First-principles data

Y-Al compound Y3Al in Pm-3m | DFT (PBEsol) | net spin moment 0.00 μB per atom
CaNiAl4 in Cmcm | r2SCAN meta-GGA | net spin moment 0.00 μB per atom
CaOsO3 in Cmcm | r2SCAN meta-GGA | net spin moment 0.00 μB per atom
lanthanum thorium antimonide (La3ThSb2) in P-4m2 | r2SCAN meta-GGA | net spin moment 0.21 μB per atom
ZrTe2Se in P21/m | vdW-DF3-opt2 | net spin moment 0.00 μB per atom
Li-Ba-Pb-Sn compound LiBaPbSn in Cmcm | r2SCAN meta-GGA | net spin moment 0.00 μB per atom
Pt-Ga-Al compound PtGaAl in F-43m | DFT (PBEsol) | net spin moment 0.00 μB per atom
stannite Cu2ZnSiTe4 in I-42m | HSE06 hybrid DFT | net spin moment 0.00 μB per atom
strontium palladium copper arsenide (SrPdCuAs2) in I-4m2 | r2SCAN meta-GGA | net spin moment 0.00 μB per atom
TaO2(CNO) in P4mm | r²SCAN+rVV10 | net spin moment 0.00 μB per atom
cesium tin arsenide (CsSn2As2) in R-3m | DFT (PBE) | net spin moment 0.00 μB per atom
thorium rhodium carbide (ThRhC2) in Amm2 | r2SCAN meta-GGA | net spin moment 0.00 μB per atom
sodium lithium molybdenum oxide (NaLiMoO4) in Imma | DFT (PBEsol) | net spin moment 0.00 μB per atom
calcium mercury arsenide (Ca2HgAs2) in Cmc21 | HSE06 hybrid DFT | net spin moment 0.00 μB per atom
actinium zinc nitride (AcZn3N3) in P63/mmc | HSE06 hybrid DFT | net spin moment 0.00 μB per atom
Ac4Ir3 in I-43d | r2SCAN meta-GGA | net spin moment 0.00 μB per atom